Simulation summary

Sr3V2O8 (R-3m), Cu substituting for V, 1 in 4 | r2SCAN | net spin magnetic moment per cell 2 Bohr magnetons | maximum site-projected spin moment 0.730 Bohr magnetons
beta-gallium monosulfide, $\mathrm{Pb_{S}}$, on 1 of 16 sublattice sites | HSE06+D3(BJ) (remark: doubtful) | net spin magnetic moment per cell 0.500 Bohr magnetons | maximum site-projected spin moment 0.120 Bohr magnetons
hexagonal zinc monosulfide, $\mathrm{Hf_{Zn}}$, on 1 of 18 sublattice sites | AM05 (remark: doubtful: the moment doesn't fit the electron count, so bands are partly filled on this k-mesh) | net spin magnetic moment per cell 1.748 Bohr magnetons | maximum site-projected spin moment 0.879 Bohr magnetons
BiTlNa$_{2}$I$_{6}$ (R3), neutral $\mathrm{Vac_{I}}$ (site 1 of 2), calculated in a cell of 30 atoms | r2SCAN | net spin magnetic moment per cell 1 Bohr magnetons | maximum site-projected spin moment 0.467 Bohr magnetons
YLi$_{2}$CsBr$_{6}$ (P1), neutral $\mathrm{Vac_{Br}}$ (site 6 of 6), calculated in a cell of 30 atoms | BEEF-vdW | net spin magnetic moment per cell 1 Bohr magnetons | maximum site-projected spin moment 0.242 Bohr magnetons
Zn$_{2}$KBO$_{3}$Br$_{2}$ (R32), neutral $\mathrm{Vac_{B}}$, calculated in a cell of 36 atoms | r2SCAN | net spin magnetic moment per cell 3 Bohr magnetons | maximum site-projected spin moment 0.786 Bohr magnetons
Ga$_{2}$B$_{4}$As$_{3}$Sb$_{3}$ (P3m1), neutral $\mathrm{Vac_{As}}$ (next to 1 B), calculated in a cell of 36 atoms | PBEsol+SOC (remark: doubtful) | net spin magnetic moment per cell 1 Bohr magnetons
Fe$_{3}$GeTe$_{2}$ (iron germanium telluride) (P6$_{3}$/mmc), neutral $\mathrm{Vac_{Fe}}$ (10-fold site), calculated in a cell of 36 atoms | HSE03 | net spin magnetic moment per cell 45.1 Bohr magnetons | maximum site-projected spin moment 3.178 Bohr magnetons